Relaxed structures from a DFT study of a Si dangling bond (backed by one Ge, one O and one Si) near the interface of HfO2/SiO2 on Si0.75Ge0.25(001) strained to Si

They can include metastable forms and reference structures, such as a clean host or a free molecule. Learned potentials proposed many of the starting structures, and made any amorphous part.

A reaction's end (Ge22H5Hf33O131Si100, net moment 1 μB), relaxed in r2SCAN:
291
Lattice="10.8885 0 0 0 10.8885 0 1.0626 -0.3853 38.1647" pbc="T T T"
O 2.836 2.75 0.072
O 8.302 8.123 0.121
Si 4.04 3.849 0.22
Si 9.467 9.259 0.197
Si 1.586 1.735 0.32
Si 1.989 7.044 0.288
Si 4.061 9.374 0.274
Si 7.197 6.968 0.397
Si 7.494 1.789 0.481
Si 9.133 3.557 0.48
Ge 2.816 0.04 1.534
Si 0.233 8.123 1.491
Si 8.503 0.037 1.629
Si 5.667 2.759 1.601
Si 3.059 5.491 1.632
Ge 5.578 8.164 1.624
Ge 8.293 5.374 1.727
Ge 0.057 2.737 1.757
Si 4.284 1.358 2.928
Ge 1.548 4.193 2.987
Si 9.799 6.774 2.952
Si 1.508 9.503 2.962
Ge 7.01 9.598 2.961
Si 6.905 4.074 3.127
Si 4.325 6.789 3.103
Si 9.755 1.276 3.168
Ge 2.921 2.717 4.347
Ge 8.391 8.141 4.337
Si 5.602 0.024 4.363
Si 8.334 2.694 4.42
Si 0.191 5.489 4.422
Si 2.897 8.179 4.361
Si 5.638 5.452 4.507
Si 0.245 10.822 4.462
Si 6.963 1.346 5.746
Si 1.557 6.825 5.749
Si 1.578 1.347 5.791
Si 4.247 4.081 5.778
Si 9.724 4.079 5.766
Si 7.03 6.812 5.811
Si 4.27 9.531 5.753
Si 9.727 9.497 5.767
Ge 8.339 -0.022 7.13
Ge 5.599 2.694 7.139
Si 11.086 2.713 7.141
Si 5.636 8.174 7.145
Si 2.957 0.025 7.154
Ge 2.891 5.448 7.16
Si 8.398 5.453 7.157
Ge 11.057 8.12 7.157
Si 9.726 1.354 8.505
Si 1.531 4.063 8.55
Ge 6.99 4.099 8.527
Si 4.306 6.794 8.529
Ge 1.563 9.539 8.519
Si 6.975 9.513 8.547
Si 4.28 1.349 8.586
Si 9.711 6.775 8.588
Si 5.667 0.004 9.939
Si 11.029 -0.021 9.873
Ge 8.346 2.675 9.933
Si 2.935 2.753 9.921
Si 5.622 5.446 9.93
Si 11.081 5.414 9.936
Ge 2.952 8.149 9.937
Si 8.326 8.157 9.914
Si 1.548 1.318 11.146
Si 9.693 4.076 11.275
Si 1.549 6.78 11.299
Si 6.977 6.797 11.281
Si 4.358 9.518 11.295
Si 9.657 9.543 11.286
Si 6.987 1.327 11.39
Si 4.301 4.105 11.354
Ge 11.053 2.611 12.522
Ge 2.933 0.01 12.56
Si 11.025 8.157 12.578
Ge 8.319 5.434 12.685
Si 2.971 5.533 12.702
Ge 5.686 8.161 12.749
Si 8.341 -0.031 12.782
Si 5.648 2.712 12.758
Ge 1.577 4.018 13.832
Si 9.736 6.823 14.04
Si 1.527 9.418 14.006
Si 4.287 1.294 14.072
Si 9.767 1.308 14.071
Si 6.975 4.079 14.171
Si 4.23 6.916 14.203
Ge 7.059 9.502 14.329
H 1.173 8.217 14.958
Si 2.645 2.475 15.218
Si 10.973 5.197 15.165
Si 0.52 0.151 15.334
Si 8.736 2.981 15.324
Si 3.361 8.806 15.425
Si 5.135 10.445 15.426
Si 5.833 5.747 15.451
Si 8.263 7.804 15.609
O 1.57 1.346 15.708
O 9.859 4.119 15.779
O 7.068 6.73 15.888
O 1.173 5.837 16.212
O 3.06 3.263 16.574
O 8.213 2.203 16.667
H 5.412 0.028 16.814
O 11.199 10.288 16.788
O 5.109 5.402 16.873
H 0.909 6.432 16.92
O 2.584 8.772 16.903
O 8.915 8.049 17.108
Si 1.303 9.384 17.719
O 6.481 3.545 18.032
Si 2.596 3.337 18.119
O 10.067 5.888 18.148
Si 7.864 2.714 18.162
O 1.069 3.907 18.285
Si 5.31 4.635 18.272
Si 9.8 7.48 18.349
O 11.271 8.172 18.302
O 2.699 1.849 18.73
O 9.222 3.466 18.677
O 3.83 4.18 18.789
Si 10.514 4.464 18.825
O 1.904 10.231 18.956
O 7.444 1.499 19.118
O 5.94 5.559 19.448
Si 2.064 0.761 19.724
O 9.041 7.74 19.781
O 0.578 1.327 20.085
O 6.672 10.073 20.14
Si 7.535 0.55 20.411
O 10.722 4.749 20.391
O 9.135 0.273 20.59
Si 6.377 5.188 20.965
O 2.939 0.589 21.065
Si 10.386 1.05 21.227
O 7.824 4.538 21.246
Si 9.206 7.995 21.381
Hf 5.995 8.806 21.471
O 5.276 4.157 21.6
O 6.374 6.665 21.66
O 10.37 8.963 21.741
O 7.079 1.211 21.806
O 3.249 5.762 21.823
Hf 9.711 4.469 21.997
O 4.142 8.238 22.042
O 10.017 2.426 22.078
O 9.324 6.586 22.237
O 7.859 8.571 22.199
O 2.842 3.148 22.342
O 1.544 7.7 22.312
Si 3.882 4.37 22.357
O 11.03 0.286 22.506
Si 3.009 7.189 22.529
O 5.393 10.28 22.736
Hf 3.144 1.042 22.974
O 11.289 4.822 23.309
Hf 0.688 9.239 23.287
Hf 7.578 6.639 23.483
O 2.578 9.956 23.457
Hf 6.575 0.855 23.696
O 4.904 1.969 23.749
O 1.578 1.817 23.903
O 3.834 4.61 24.014
O 6.466 5.014 23.975
Hf 10.425 1.541 24.13
O 8.855 4.867 24.106
O 8.399 1.984 24.17
O 3.343 7.212 24.205
O 5.878 7.62 24.192
Hf 1.84 3.833 24.337
Hf 4.435 9.195 24.282
O 11.456 7.83 24.819
Hf 10.424 6.035 24.894
O 8.722 7.452 24.943
O 10.627 10.598 24.895
O 6.214 10.15 25.05
Hf 5.037 5.929 25.141
O 3.711 0.346 25.213
Hf 7.497 3.61 25.17
O 10.99 3.081 25.421
O 1.374 5.484 25.63
O 6.576 1.672 25.711
Hf 4.541 2.203 25.89
O 2.712 3.011 26.059
O 5.584 4.016 26.084
Hf 2.152 7.319 26.167
O 3.713 8.776 26.186
O 6.694 6.271 26.481
O 3.756 6.025 26.664
O 8.595 9.764 26.681
O 9.78 5.992 26.766
Hf 6.81 -0.25 26.916
Hf 8.29 7.583 26.94
Hf 10.513 10.414 26.948
O 1.447 0.772 27.002
O 1.275 9.116 27.026
O 7.991 3.755 27.062
Hf 3.012 10.473 27.061
O 9.915 1.448 27.184
Hf 0.931 2.711 27.314
O 4.687 0.88 27.511
O 6.486 8.809 27.712
Hf 6.502 4.91 28.047
O 1.941 6.902 28.228
O 9.966 7.941 28.177
O 7.261 1.125 28.35
O 10.382 3.908 28.358
Hf 8.869 2.489 28.532
O 2.233 3.786 28.474
O 4.898 3.653 28.597
Hf 3.37 5.466 28.646
O 8.014 6.168 28.704
Hf 9.945 5.848 28.907
O 5.216 6.377 29.003
O 2.762 9.718 29.022
O 10.612 10.329 29.03
Hf 0.826 8.505 29.134
Hf 5.592 1.872 29.36
O 0.916 1.86 29.499
Hf 5.756 8.318 29.542
O 7.29 3.462 29.557
O 5.404 10.475 29.816
O 3.721 1.499 30.048
O 11.061 6.928 30.268
O 9.27 1.875 30.427
Hf 2.349 2.96 30.352
O 2.901 5.102 30.533
O 7.372 8.19 30.519
Hf 10.891 0.483 30.739
Hf 3.601 10.354 30.674
O 9.525 4.66 30.888
O 4.391 8.459 31.04
O 0.907 9.352 31.042
O 5.84 2.498 31.39
Hf 7.919 3.234 31.548
O 1.937 0.847 31.751
O 1.042 3.68 31.8
Si 10.563 4.494 32.106
Si 7.698 8.392 32.089
O 3.488 3.368 32.224
O 7.06 4.92 32.218
Hf 11.151 7.858 32.295
O 9.868 0.082 32.426
O 2.379 7.202 32.411
O 9.158 7.831 32.356
O 7.448 9.941 32.455
Hf 2.5 5.173 32.608
Si 4.82 2.59 32.665
O 7.792 1.693 32.777
O 11.22 5.802 32.775
O 6.485 7.58 32.905
O 3.2 9.825 32.851
O 4.251 1.104 33.031
Si 8.394 0.233 33.068
Si 2.737 0.464 33.14
O 4.709 5.931 33.086
Hf 4.039 7.939 33.112
O 9.74 3.572 33.201
Si 6.358 5.926 33.235
O 5.427 3.308 33.998
O 11.182 8.709 34.086
O 1.909 0.767 34.455
O 2.424 5.171 34.569
O 7.168 5.823 34.648
O 8.246 0.045 34.691
Si 9.961 3.417 34.864
O 3.4 7.585 34.968
O 11.489 2.87 35.199
O 8.77 2.487 35.402
O 9.621 4.896 35.405
O 9.242 7.451 35.388
O 3.471 2.528 35.472
Si 5.098 2.781 35.524
Si 10.741 8.119 35.514
Si 1.938 1.948 35.576
Si 8.472 6.042 35.605
Si 2.422 6.422 35.592
Si 7.788 1.219 35.701
O 6.175 1.546 35.653
O 11.803 6.953 35.87
O 5.433 3.772 36.778
O 10.801 9.191 36.765
O 1.842 1.255 37.036
O 2.829 5.841 37.059
O 7.857 5.961 37.105
O 8.11 0.751 37.203
H 5.778 9.562 37.233
H 10.694 3.608 37.327
O 4.009 7.891 37.962

A reaction's end (Ge22H5Hf33O131Si100, net moment 1 μB), relaxed in HSE06:
291
Lattice="10.8885 0 0 0 10.8885 0 1.0626 -0.3853 38.1647" pbc="T T T"
O 2.829 2.762 0.103
Si 4.034 3.856 0.237
O 8.299 8.138 0.15
Si 9.465 9.267 0.212
Si 1.584 1.744 0.34
Si 1.986 7.064 0.299
Si 4.052 9.393 0.29
Si 7.192 6.985 0.411
Si 7.484 1.8 0.504
Si 9.118 3.565 0.505
Si 0.231 8.136 1.508
Si 8.5 0.048 1.642
Ge 2.812 0.057 1.557
Si 5.659 2.772 1.623
Si 3.054 5.507 1.64
Ge 5.569 8.181 1.637
Ge 8.284 5.389 1.745
Ge 0.049 2.751 1.772
Si 4.278 1.375 2.948
Ge 1.539 4.215 2.998
Si 9.793 6.79 2.966
Si 1.5 9.521 2.978
Ge 7.001 9.616 2.975
Si 6.894 4.091 3.143
Si 4.317 6.804 3.115
Si 9.747 1.29 3.18
Ge 8.385 8.159 4.348
Si 5.594 0.042 4.378
Ge 2.912 2.738 4.358
Si 8.326 2.713 4.426
Si 0.181 5.508 4.437
Si 2.893 8.2 4.37
Si 5.63 5.473 4.519
Si 0.239 10.842 4.474
Si 1.567 1.37 5.803
Si 6.955 1.37 5.752
Si 4.237 4.107 5.785
Si 9.711 4.096 5.777
Si 7.022 6.831 5.824
Si 1.545 6.857 5.752
Si 9.721 9.52 5.775
Si 4.264 9.55 5.767
Ge 8.334 0.005 7.132
Ge 5.592 2.72 7.144
Si 2.945 0.046 7.162
Si 11.074 2.734 7.153
Ge 2.88 5.483 7.155
Si 8.388 5.473 7.168
Si 5.635 8.196 7.159
Ge 11.049 8.15 7.17
Si 9.714 1.374 8.518
Si 1.515 4.108 8.54
Ge 6.977 4.124 8.543
Si 4.293 6.822 8.533
Ge 1.549 9.574 8.541
Si 4.268 1.375 8.582
Si 9.703 6.798 8.594
Si 6.986 9.536 8.554
Si 5.666 0.029 9.92
Si 11.01 0.009 9.904
Ge 8.344 2.704 9.947
Si 2.918 2.8 9.889
Si 11.073 5.449 9.945
Si 5.598 5.474 9.935
Ge 2.941 8.173 9.948
Si 8.336 8.179 9.93
Si 1.522 1.41 11.123
Si 4.264 4.128 11.346
Si 9.688 4.118 11.287
Si 1.539 6.805 11.324
Si 6.957 6.829 11.272
Si 9.671 9.538 11.334
Si 4.355 9.559 11.275
Si 6.975 1.343 11.38
Ge 2.929 0.105 12.478
Ge 11.051 2.682 12.562
Si 5.617 2.736 12.722
Si 2.946 5.545 12.719
Ge 8.305 5.475 12.682
Ge 5.668 8.193 12.737
Si 11.068 8.175 12.668
Si 8.31 -0.034 12.769
Ge 1.536 4.107 13.942
Si 1.611 9.603 13.851
Si 4.256 1.335 14.032
Si 9.735 1.31 14.028
Si 6.935 4.09 14.125
Si 9.72 6.847 14.066
Si 4.217 6.934 14.184
Ge 7.021 9.524 14.336
Si 2.629 2.49 15.221
Si 0.51 0.186 15.269
Si 8.629 2.917 15.279
Si 10.834 5.203 15.274
Si 3.252 8.821 15.311
Si 5.837 5.761 15.424
Si 5.046 10.447 15.363
Si 8.243 7.832 15.614
O 1.539 1.374 15.703
O 9.701 4.077 15.726
O 7.055 6.746 15.87
O 8.133 2.14 16.631
O 3.116 3.201 16.591
O 11.152 10.276 16.689
H 5.272 -0.007 16.771
H 3.387 5.834 16.786
O 2.429 5.952 16.751
O 2.477 8.739 16.805
O 5.135 5.397 16.868
H 2.278 6.839 17.089
O 8.9 8.047 17.11
Si 1.252 9.419 17.659
O 6.465 3.51 18.017
Si 7.854 2.685 18.126
Si 2.594 3.367 18.11
O 10.102 5.896 18.12
O 1.046 3.888 18.218
Si 5.327 4.614 18.272
Si 9.816 7.477 18.329
O 11.239 8.251 18.322
O 9.206 3.469 18.588
O 2.696 1.912 18.79
O 3.834 4.209 18.774
Si 10.506 4.456 18.774
O 1.925 10.293 18.835
O 7.464 1.489 19.116
O 5.97 5.531 19.441
Si 2.053 0.769 19.701
O 9.057 7.709 19.771
O 11.44 1.28 20.067
O 6.661 10.065 20.131
O 10.696 4.691 20.349
Si 7.526 0.537 20.406
O 9.119 0.249 20.606
O 2.906 0.555 21.047
Si 6.38 5.168 20.967
Si 10.377 1.023 21.225
O 7.818 4.52 21.263
Si 9.211 7.966 21.367
Hf 5.996 8.786 21.456
O 5.268 4.15 21.594
O 6.365 6.645 21.654
O 7.061 1.199 21.794
O 3.243 5.752 21.83
O 10.364 8.932 21.759
Hf 9.717 4.452 21.979
O 4.149 8.221 22.034
O 10.019 2.403 22.072
O 9.325 6.559 22.224
O 7.858 8.534 22.175
O 2.845 3.14 22.339
O 1.555 7.696 22.312
Si 3.879 4.362 22.357
O 11.024 0.266 22.504
Si 3.015 7.183 22.53
O 5.415 10.246 22.738
Hf 3.128 1.027 22.951
O 11.276 4.798 23.305
Hf 0.693 9.226 23.288
Hf 7.577 6.621 23.473
O 2.589 9.946 23.451
Hf 6.573 0.841 23.686
O 4.888 1.931 23.736
O 1.573 1.812 23.884
O 3.835 4.596 24.01
O 6.466 5.002 23.984
Hf 10.426 1.534 24.12
O 8.851 4.855 24.103
O 8.396 1.972 24.167
O 3.349 7.205 24.202
O 5.88 7.6 24.195
Hf 1.837 3.823 24.337
Hf 4.442 9.184 24.285
O 11.456 7.82 24.818
Hf 10.419 6.024 24.887
O 8.72 7.428 24.936
O 10.634 10.601 24.898
Hf 5.039 5.913 25.148
O 6.211 10.148 25.055
O 3.703 0.33 25.224
Hf 7.493 3.6 25.174
O 10.997 3.062 25.42
O 1.37 5.478 25.614
O 6.567 1.669 25.691
Hf 4.533 2.183 25.87
O 2.707 2.999 26.052
O 5.58 4.003 26.09
Hf 2.151 7.309 26.168
O 3.704 8.768 26.183
O 6.69 6.263 26.488
O 3.75 6.02 26.666
O 8.601 9.756 26.679
O 9.781 5.989 26.763
Hf 6.819 -0.254 26.916
Hf 8.295 7.571 26.937
Hf 10.52 10.416 26.95
O 1.45 0.764 27.017
O 1.276 9.111 27.031
O 7.98 3.746 27.069
Hf 3.013 10.463 27.068
O 9.922 1.446 27.2
Hf 0.931 2.702 27.32
O 4.685 0.887 27.506
O 6.498 8.814 27.721
Hf 6.505 4.91 28.055
O 1.937 6.891 28.224
O 9.97 7.925 28.176
O 7.254 1.13 28.343
O 10.38 3.905 28.359
Hf 8.866 2.489 28.538
O 2.235 3.775 28.478
O 4.903 3.669 28.623
Hf 3.372 5.459 28.649
O 8.02 6.165 28.701
Hf 9.951 5.849 28.903
O 5.211 6.387 29.005
O 2.766 9.708 29.031
O 10.616 10.318 29.029
Hf 0.827 8.5 29.134
Hf 5.589 1.872 29.362
O 0.915 1.858 29.517
Hf 5.761 8.325 29.55
O 7.292 3.456 29.567
O 5.398 10.476 29.809
O 3.724 1.5 30.056
O 11.059 6.927 30.268
O 9.261 1.861 30.426
Hf 2.349 2.961 30.361
O 2.888 5.095 30.533
O 7.373 8.206 30.533
Hf 10.886 0.475 30.741
Hf 3.603 10.357 30.681
O 9.536 4.637 30.912
O 0.898 9.347 31.042
O 4.406 8.473 31.054
O 5.848 2.486 31.403
Hf 7.923 3.23 31.557
O 1.94 0.835 31.758
O 1.057 3.676 31.821
Si 10.577 4.484 32.126
Si 7.709 8.398 32.098
O 3.504 3.377 32.219
O 7.067 4.911 32.242
Hf 11.156 7.854 32.301
O 9.874 0.086 32.435
O 2.393 7.203 32.418
O 9.167 7.835 32.355
O 7.462 9.941 32.481
Hf 2.512 5.177 32.615
Si 4.823 2.589 32.672
O 7.81 1.695 32.789
O 11.236 5.8 32.771
O 6.503 7.579 32.912
O 3.209 9.83 32.858
O 4.245 1.109 33.036
Si 8.407 0.236 33.085
Si 2.738 0.463 33.148
O 4.727 5.943 33.1
Hf 4.051 7.943 33.121
O 9.768 3.574 33.234
Si 6.375 5.93 33.249
O 5.42 3.3 34.011
O 11.179 8.702 34.094
O 1.913 0.773 34.462
O 2.437 5.191 34.575
O 8.258 0.054 34.707
O 7.182 5.833 34.661
Si 9.977 3.418 34.893
O 3.415 7.598 34.975
O 11.502 2.87 35.236
O 8.789 2.484 35.422
O 9.621 4.892 35.434
O 9.258 7.446 35.407
O 3.478 2.515 35.492
Si 5.102 2.774 35.537
Si 10.751 8.121 35.527
Si 1.947 1.94 35.596
Si 8.48 6.045 35.624
Si 2.438 6.438 35.598
Si 7.799 1.225 35.717
O 6.189 1.551 35.66
O 11.822 6.968 35.88
O 5.431 3.76 36.795
O 10.803 9.188 36.781
O 1.856 1.244 37.052
O 2.839 5.865 37.068
O 7.859 5.978 37.12
O 8.105 0.768 37.224
H 5.766 9.583 37.249
H 10.67 3.61 37.348
O 3.995 7.919 37.983

A reaction's end (Ge22H5Hf33O131Si100, net moment 1 μB), relaxed in HSE06:
291
Lattice="10.8885 0 0 0 10.8885 0 1.0626 -0.3853 38.1647" pbc="T T T"
O 2.837 2.74 0.097
O 8.305 8.118 0.147
Si 4.038 3.838 0.234
Si 9.469 9.251 0.21
Si 1.59 1.725 0.334
Si 1.991 7.047 0.293
Si 4.059 9.373 0.286
Si 7.197 6.967 0.409
Si 7.488 1.783 0.499
Si 9.123 3.545 0.501
Si 0.235 8.118 1.501
Ge 2.817 0.035 1.551
Si 8.503 0.03 1.637
Si 5.665 2.753 1.618
Si 3.058 5.488 1.634
Ge 5.574 8.16 1.635
Ge 8.29 5.369 1.74
Ge 0.054 2.729 1.766
Si 4.285 1.353 2.941
Ge 1.545 4.191 2.989
Si 9.802 6.769 2.958
Si 1.505 9.497 2.973
Ge 7.008 9.594 2.968
Si 6.901 4.069 3.139
Si 4.322 6.781 3.111
Si 9.753 1.268 3.176
Ge 2.918 2.715 4.349
Ge 8.391 8.136 4.339
Si 5.601 0.019 4.37
Si 8.333 2.69 4.422
Si 0.189 5.484 4.426
Si 2.896 8.173 4.365
Si 5.635 5.448 4.514
Si 0.244 10.817 4.468
Si 6.963 1.343 5.746
Si 1.556 6.82 5.748
Si 1.576 1.344 5.793
Si 4.244 4.078 5.78
Si 9.723 4.075 5.766
Si 7.029 6.809 5.814
Si 4.268 9.527 5.754
Si 9.726 9.492 5.768
Ge 8.338 -0.024 7.128
Ge 5.597 2.69 7.137
Si 11.085 2.71 7.139
Si 5.634 8.171 7.143
Si 2.956 0.023 7.152
Ge 2.889 5.445 7.159
Si 8.399 5.449 7.154
Ge 11.056 8.115 7.155
Si 9.726 1.352 8.501
Si 1.529 4.059 8.547
Ge 6.989 4.097 8.523
Si 4.306 6.792 8.525
Ge 1.562 9.537 8.515
Si 6.972 9.511 8.541
Si 4.278 1.346 8.584
Si 9.71 6.77 8.585
Si 5.667 0.002 9.931
Si 11.027 -0.023 9.865
Ge 8.345 2.672 9.928
Si 2.933 2.751 9.914
Si 5.62 5.444 9.922
Si 11.082 5.412 9.93
Ge 2.953 8.148 9.932
Si 8.324 8.155 9.903
Si 1.549 1.313 11.133
Si 4.3 4.105 11.344
Si 9.694 4.075 11.266
Si 1.546 6.779 11.293
Si 6.976 6.796 11.266
Si 4.364 9.516 11.285
Si 9.651 9.542 11.271
Si 6.984 1.324 11.382
Ge 2.938 0.009 12.549
Ge 11.053 2.605 12.507
Si 11.019 8.16 12.562
Si 5.645 2.712 12.745
Ge 8.321 5.438 12.669
Si 2.975 5.537 12.689
Ge 5.69 8.158 12.738
Si 8.341 -0.033 12.768
Ge 1.58 4.016 13.81
Si 9.734 6.828 14.025
Si 1.531 9.423 13.971
Si 4.289 1.295 14.061
Si 9.765 1.304 14.055
Si 6.974 4.082 14.147
Si 4.234 6.917 14.192
Ge 7.062 9.498 14.316
H 1.251 8.187 14.903
Si 10.966 5.193 15.133
Si 2.642 2.471 15.203
Si 0.522 0.145 15.307
Si 8.73 2.981 15.301
Si 5.84 5.746 15.437
Si 3.366 8.811 15.402
Si 5.141 10.446 15.408
Si 8.264 7.803 15.6
O 1.569 1.338 15.673
O 9.849 4.12 15.742
O 7.071 6.73 15.869
O 1.154 5.83 16.189
O 8.205 2.216 16.648
O 3.043 3.251 16.564
H 5.421 0.025 16.795
O 11.202 10.285 16.76
O 5.129 5.389 16.859
H 0.875 6.385 16.918
O 2.585 8.783 16.875
O 8.915 8.042 17.1
Si 1.308 9.392 17.694
O 6.475 3.53 18.04
Si 7.867 2.714 18.146
Si 2.589 3.342 18.108
O 10.086 5.902 18.152
O 1.069 3.919 18.283
Si 5.313 4.628 18.261
Si 9.809 7.491 18.341
O 11.274 8.188 18.285
O 9.218 3.482 18.648
O 2.685 1.863 18.732
O 3.828 4.184 18.765
Si 10.512 4.469 18.819
O 1.911 10.242 18.926
O 7.472 1.493 19.103
O 5.936 5.548 19.441
Si 2.056 0.762 19.711
O 9.059 7.756 19.775
O 0.565 1.306 20.077
O 6.666 10.079 20.127
Si 7.532 0.551 20.401
O 10.704 4.733 20.387
O 9.126 0.267 20.603
Si 6.365 5.187 20.962
O 2.927 0.595 21.052
Si 10.381 1.043 21.227
O 7.806 4.54 21.257
Si 9.202 7.99 21.378
Hf 5.988 8.804 21.45
O 5.259 4.167 21.6
O 6.358 6.664 21.652
O 7.065 1.212 21.79
O 3.236 5.771 21.832
O 10.354 8.954 21.774
Hf 9.697 4.466 21.996
O 4.144 8.24 22.044
O 10.016 2.419 22.074
O 9.311 6.579 22.224
O 7.846 8.556 22.179
O 2.835 3.161 22.348
O 1.548 7.716 22.314
Si 3.871 4.381 22.362
O 11.028 0.286 22.505
Si 3.008 7.201 22.533
O 5.413 10.263 22.735
Hf 3.126 1.049 22.96
O 11.266 4.815 23.314
Hf 0.691 9.245 23.295
Hf 7.567 6.639 23.475
O 2.586 9.966 23.451
Hf 6.571 0.857 23.682
O 4.887 1.95 23.738
O 1.567 1.829 23.891
O 3.828 4.616 24.014
O 6.459 5.018 23.985
Hf 10.423 1.55 24.122
O 8.843 4.872 24.103
O 8.392 1.991 24.165
O 3.341 7.222 24.205
O 5.874 7.615 24.201
Hf 1.831 3.84 24.341
Hf 4.438 9.2 24.282
O 11.45 7.835 24.822
Hf 10.413 6.04 24.89
O 8.713 7.442 24.938
O 10.628 10.614 24.898
O 6.209 10.164 25.051
O 3.701 0.346 25.224
Hf 7.487 3.615 25.176
Hf 5.034 5.928 25.151
O 10.99 3.076 25.424
O 1.365 5.493 25.619
O 6.565 1.683 25.69
Hf 4.53 2.196 25.874
O 2.704 3.012 26.053
O 5.575 4.016 26.09
Hf 2.148 7.323 26.169
O 3.701 8.783 26.182
O 6.688 6.271 26.49
O 3.745 6.033 26.667
O 8.598 9.767 26.679
O 9.773 5.998 26.764
Hf 6.814 -0.244 26.914
Hf 8.29 7.582 26.94
O 1.447 0.774 27.013
O 1.273 9.122 27.032
Hf 10.516 10.426 26.95
O 7.976 3.755 27.07
Hf 3.01 10.474 27.07
O 9.919 1.455 27.199
Hf 0.927 2.712 27.32
O 4.686 0.894 27.506
O 6.495 8.822 27.719
Hf 6.501 4.917 28.057
O 1.935 6.903 28.226
O 9.966 7.934 28.178
O 7.253 1.137 28.341
O 10.376 3.913 28.359
Hf 8.864 2.497 28.538
O 2.232 3.785 28.477
O 4.9 3.673 28.621
Hf 3.368 5.468 28.649
O 8.014 6.174 28.704
Hf 9.945 5.856 28.905
O 5.208 6.393 29.004
O 2.763 9.718 29.031
O 10.613 10.326 29.028
Hf 0.823 8.508 29.135
Hf 5.588 1.878 29.361
O 0.912 1.866 29.513
Hf 5.76 8.33 29.548
O 7.289 3.462 29.567
O 5.398 10.481 29.807
O 3.722 1.504 30.053
O 11.056 6.931 30.267
O 9.259 1.867 30.425
Hf 2.348 2.966 30.358
O 2.888 5.099 30.532
O 7.371 8.208 30.531
Hf 10.885 0.481 30.74
Hf 3.604 10.363 30.68
O 9.533 4.642 30.912
O 0.891 9.351 31.041
O 4.405 8.477 31.052
O 5.846 2.488 31.401
Hf 7.921 3.232 31.557
O 1.938 0.838 31.755
O 1.056 3.679 31.817
Si 10.575 4.485 32.124
Si 7.706 8.399 32.096
O 3.502 3.379 32.217
O 7.065 4.914 32.24
Hf 11.153 7.856 32.3
O 9.872 0.088 32.431
O 2.39 7.205 32.415
O 9.164 7.837 32.353
O 7.459 9.943 32.474
Hf 2.509 5.179 32.612
Si 4.821 2.589 32.669
O 7.807 1.696 32.788
O 11.234 5.802 32.77
O 6.501 7.581 32.911
O 3.205 9.831 32.854
O 4.242 1.109 33.03
Si 8.404 0.237 33.08
Si 2.734 0.464 33.144
O 4.725 5.944 33.097
Hf 4.048 7.944 33.119
O 9.767 3.572 33.23
Si 6.372 5.932 33.247
O 5.418 3.297 34.009
O 11.177 8.7 34.094
O 1.91 0.77 34.458
O 2.436 5.186 34.571
O 8.258 0.049 34.701
O 7.18 5.832 34.659
Si 9.976 3.413 34.89
O 3.413 7.594 34.973
O 11.502 2.866 35.233
O 8.79 2.478 35.42
O 9.62 4.887 35.431
O 9.257 7.44 35.404
O 3.478 2.51 35.489
Si 5.102 2.768 35.534
Si 10.75 8.115 35.526
Si 1.947 1.935 35.593
Si 8.479 6.039 35.621
Si 2.437 6.432 35.595
Si 7.799 1.219 35.713
O 6.189 1.544 35.655
O 11.821 6.961 35.877
O 5.433 3.75 36.793
O 10.803 9.18 36.781
O 1.858 1.233 37.047
O 2.838 5.853 37.062
O 7.859 5.967 37.117
O 8.105 0.756 37.218
H 5.776 9.563 37.246
H 10.675 3.591 37.344
O 4.003 7.898 37.978
